compound  space group  case  theory  remark  result
gaseous ReBr  -  name: rhenium monobromide  binary-encounter-Bethe (BEB) theory on Hartree-Fock orbitals with an ωB97M-V threshold  not checked against measurements; Hartree-Fock's electronic state may differ from DFT's; a ground state's spin is unsure  k_ion (Maxwellian electrons, k_BT = 2 eV) 5.8e-16 m³/s; k_ion (Maxwellian electrons, k_BT = 3 eV) 3.8e-15 m³/s; k_ion (Maxwellian electrons, k_BT = 5 eV) 2e-14 m³/s; k_ion (Maxwellian electrons, k_BT = 10 eV) 8.5e-14 m³/s
gas-phase ligand-exchange reaction SiCl(CH₃)₃ + BH₃ → SiHCl(CH₃)₂ + BH₂CH₃  -  -  transition-state theory with Eckart tunneling on r²SCAN-D4//ωB97X-D3(BJ)  not checked against measurements  log₁₀ of the rate coefficient in cm³ molecule⁻¹ s⁻¹ at 100 °C in the high-pressure limit -19.2; log₁₀ of the rate coefficient in cm³ molecule⁻¹ s⁻¹ at 200 °C in the high-pressure limit -18.1; log₁₀ of the rate coefficient in cm³ molecule⁻¹ s⁻¹ at 300 °C in the high-pressure limit -17.3; log₁₀ of the rate coefficient in cm³ molecule⁻¹ s⁻¹ at 400 °C in the high-pressure limit -16.8
gas-phase reaction RuCl2(CO)3 → RuCl2(CO)2 + CO  -  -  PBE0-D3(BJ)  not checked against measurements  reaction enthalpy Δ_rH at T = 298 K 140.1 kJ/mol; entropy of reaction at 298 K and 1 bar 152 J/(mol K)
α-cristobalite SiO2(101) with 2.4 OSiMe3 and 2.4 OH per nm²  -  etch step (*O)Si(CH3)3 + HCl(g) → (*O)SiCl(CH3)2 + CH4(g) (HCl replacing CH3), 1.63 nm² cell  transition-state theory on ωB97M-V//r²SCAN+rVV10  r2SCAN+rVV10 missed its lab check on barriers  lg(r/s⁻¹) per free surface site at 25 °C, starting from the gas at a pressure of 1 Torr -22.8; lg(r/s⁻¹) per free surface site at 250 °C, starting from the gas at a pressure of 1 Torr -12.1; lg(r/s⁻¹) per free surface site at 600 °C, starting from the gas at a pressure of 1 Torr -6.3; log10 k (k in s⁻¹) at 25 °C, starting from the adsorbed state -20.0; log10 k (k in s⁻¹) at 250 °C, starting from the adsorbed state -6.2; log10 k (k in s⁻¹) at 600 °C, starting from the adsorbed state 1.1
cleavage of the Ge–H bond in the SiGe cluster model Ge(SiH₃)₃-H by aqueous F⁻  -  explicit solvation by 3 extra waters, 1 molar etchant, direct channel, not via an adduct  ωB97M-V/C-PCM//B3LYP-D4  this method missed its lab check; the change with temperature is unreliable; a lower path may exist; ωB97M-V's barriers for Ge and SiGe are far above those from measured etch rates  lg(k/s⁻¹) per bond from Eyring theory at 80 °C and c(etchant) = 1 mol/L -15.6
layered hexagonal AlN (layers constrained to be planar) co-doped with 4.17% Ti on the cation sublattice and 4.17% C on the anion sublattice  -  zero stress, one Al₄₆Ti₂C₂N₄₆ special quasirandom structure (SQS)  r²SCAN+rVV10  not checked against measurements  cell length a 3.302 angstrom; lattice parameter c 4.157 angstrom
anatase TiO₂ co-doped with 1 W on Ti and 2 N on O sites per 8 formula units  -  lowest-energy arrangement identified, zero stress, space group Cm (No. 8)  r²SCAN+rVV10  not checked against measurements  average Ti bond length 1.954 angstrom; effective co-ordination number of titanium 5.9; average W bond length 1.904 angstrom; effective co-ordination number of tungsten 4.9
the gas-phase dissociation SiF(OH) → SiF + OH  -  -  r²SCAN-D4//ωB97X-D3(BJ)  not checked against measurements  D_0 5.36 eV
Rh  #225  iridium replacing rhodium at the intrinsic stacking fault on the (111) plane  DFT (r2SCAN)  -  iridium Bader net charge at the nearest site to the fault plane -0.16 e; nearest-neighbor distance of Ir on the site nearest the fault plane 2.679 angstrom; iridium Bader net charge away from the fault (bulk-like site) -0.15 e; distance between Ir and its closest neighboring atom, far from the fault 2.684 angstrom; defect relaxation volume away from the fault, in the bulk-like region 0.4 Å^3
isolated Ti⁰–Ti⁰ atom pair  -  most stable electronic state found within the spin-unrestricted approach  scalar-relativistic PBE0  unlike r2SCAN's  number of unpaired electrons (n_α − n_β) at r = 1 Å 2; number of unpaired electrons (n_α − n_β) at r = 1.1 Å 2; number of unpaired electrons (n_α − n_β) at r = 1.2 Å 2; number of unpaired electrons (n_α − n_β) at r = 1.3 Å 2; number of unpaired electrons (n_α − n_β) at r = 1.4 Å 2; number of unpaired electrons (n_α − n_β) at r = 1.5 Å 2
Si(100)-(2×1):Cl with one Cl on each dimer atom  -  etch step (*Si)2GeCl2 + Cl2(g) → (*Si)GeCl3 + *SiCl (Cl2 breaking the Ge-Si back bond; once the site has reacted with 1 Cl2; Ge in place of the reacting Si atom), surface area of 1.18 nm² per cell  HSE06-D3(BJ)//r²SCAN+rVV10 with a ωB97M-V cluster correction  r2SCAN+rVV10 missed its lab check on barriers; a lower path may exist; includes the strain of a crowded layer  E(TS) − E(adsorbed state) 0.92 eV; apparent activation barrier relative to the separated reactants 0.75 eV; reverse barrier 3.12 eV; effective activation energy E_a,eff (largest uphill climb from any state to a later one) 0.92 eV
non-crystalline In–Ga–Zn oxide with [In]:[Ga]:[Zn] = 1:1:2  -  In atom (neighbours O at 2.10, 2.13, 2.15, 2.21 and 2.38 Å; nearest metal Zn at 3.00 Å; 2.2 Å from the defect) at an O vacancy (charge +1; the missing O was bonded to 1 In and 2 Zn; nearest metals Zn at 1.7 Å, Zn at 2.2 Å, In at 2.2 Å, Zn at 2.8 Å and In at 3.2 Å)  LAK on r²SCAN geometries  a learned potential made the glass; it may ionize in a larger cell; this form is never the stable one in HSE06  N_s↑ − N_s↓ in the atom's PAW sphere 0.021 electrons; p-electron spin moment of the atom within its PAW sphere 0.015 electrons; on-site d spin population (PAW sphere) 0.007 electrons